## PbO, two-dimensional (2D) nanosheet
RPBE results
electron affinity: 1.52 eV

## MoSi<sub>3</sub>C<sub>4</sub> (P3m1, trigonal), neutral native carbon interstitial (C<sub>i</sub>), pure-element reservoirs, 32-atom supercell
DFT (PBE) results
formation energy: 1.85 eV

## (110) B2 BeCo surface, 7.3 Å thick layer
DFT (PBEsol) results
remark: doubtful: it includes the strain energy of another functional's geometry
surface energy: 3.46 J/m²

## Al3InP2AsSb (Pmm2)
DFT (PBEsol) results
bulk modulus: 69 GPa

## TiSiC<sub>2</sub> (P3m1, trigonal), vanadium at the titanium position (site 2 of 3), sublattice concentration 1/9
DFT (PBEsol) results
substitution energy: 0.51 eV

## GaAlO<sub>3</sub> (R3, rhombohedral), neutral native oxygen interstitial (O<sub>i</sub>), pure-element reservoirs, 40-atom supercell
DFT (PBEsol) results
formation energy: 2.22 eV

## GeSb<sub>2</sub>Se<sub>4</sub> (R3m, rhombohedral), two-dimensional (2D) nanosheet, 1 layer thick
r²SCAN+rVV10 results
remark: doubtful
electron affinity: 5.56 eV

## (100) Li<sub>3</sub>In surface (I4/mmm, tetragonal), 8.4 Å thick layer
DFT (PBE) results
surface energy: 0.60 J/m²

## (010) monoclinic Li<sub>2</sub>ZrO<sub>3</sub> surface (C2/c, monoclinic), 4.5 Å thick layer
DFT (PBE) results
surface energy: 2.55 J/m²

## Pt2GeSi (Pmc21)
DFT (PBEsol) results
lattice constant a: 3.665 Å
lattice constant b: 6.006 Å
lattice constant c: 5.654 Å

## (010) PdPTe surface (Cm, monoclinic), 7.3 Å thick layer
DFT (PBEsol) results
density of states within about 0.2 eV of the Fermi level: 0.308 states/eV per atom

## ordered Cd<sub>0.75</sub>Mg<sub>0.25</sub>S<sub>0.5</sub>Se<sub>0.5</sub> (Cmm2, orthorhombic), neutral missing cadmium atom (v<sub>Cd</sub>) (site 2 of 2), pure-element reservoirs, 32-atom supercell
DFT (PBEsol) results
remark: doubtful
formation energy: 3.83 eV